strontium gallate (Pnma), element: Sr by harmonic phonons in HSE06 (as a correction to r2SCAN's) -> root-mean-square displacement of Sr along one axis at 0 K by HSE06 0.0358 Å, root-mean-square displacement of Sr along one axis at 298 K by HSE06 0.066 Å